Computed values

isolated neutral K–Ni atom pair, lowest-energy state found, zero impact parameter, as a function of c.m. collision energy | scalar-relativistic CCSD(T) (remark: not checked against measurements; less sure, as one determinant describes the pair poorly) | minimum internuclear distance at a collision energy of 1 eV 1.857 Å | minimum internuclear distance at a collision energy of 3 eV 1.635 Å
Si(111), with one H on each top Si atom, recoil ejection of SiH from the surface, kick along the outward normal to the group SiH as a whole, which has 3 Si-Si bonds to the surface and whose Si lies 1.50 Å below the highest atom, 1.15 nm² cell at 0 K, one trajectory after a recoil of 8.74 eV | r2SCAN molecular dynamics | increase in potential energy at t = 110.43 fs 7.59 eV
dissociative electron capture by gaseous WOF to give WO + F⁻ | r2SCAN-D4//ωB97X-D3(BJ) (remark: not checked against measurements; a ground state's spin is unsure) | thermochemical threshold at 0 K 3.04 eV
surface reaction SiH2N(C(CH3)(NCH3))(CH3)(ads) → Me-amd(ads) + SiH2(ads) on CoSi(100) (Co/Si termination), Me-amd: N,N'-dimethylacetamidinate | rev-vdW-DF2 (remark: not checked against measurements) | energy change of the surface reaction, each species adsorbed on its own -0.14 eV
e + Ta(SH) → Ta+ + SH- + e (ion-pair production, gas phase) | CCSD(T)//ωB97X-D3(BJ) (remark: not checked against measurements; a ground state's spin is unsure; an atom's spin-orbit lowering may be too small) | thermochemical threshold at 0 K 8.62 eV
hydroxylated α-Al2O3(0001) slab carrying 15.3 bridging OH groups per square nanometer of surface, C atom (in C8H10O2Ru; bonded to O and Ru; one of 2 alike) of the adsorbed product of the step Ru(dmbd)(CO)3 → Ru(dmbd)(CO)2* + CO (dmbd = 2,3-dimethylbutadiene), surface coverage 0.73 nm⁻² | r2SCAN on r2SCAN+rVV10 geometries (remark: the product may have lower forms) | ground-state q_Bader(C) 0.94 e | Q_Bader of C (final state, incl. core-hole charge) 0.37 e | screening electrons gained by the adsorbate with the core hole (Bader count, which overstates charge transfer) 0.14
reaction SiCl3N(CH3)2* → SiCl2N(CH3)2* + Cl* on Si-terminated ZrSi2(021) (axes c < a < b) | rev-vdW-DF2 (remark: this method missed its lab check) | barrier height from the adsorbed reactant to the transition state 0.44 eV | ETS relative to the gas-phase reactant -0.24 eV
CoAl (space group Pm-3m, no. 221), free-standing 0.85 nm diameter [110] nanowire, modeled as a periodic Al10Co10 cell of 20 atoms | RPBE on rescaled PBEsol geometries | Fermi-level DOS per atom 0.855 states/(eV atom)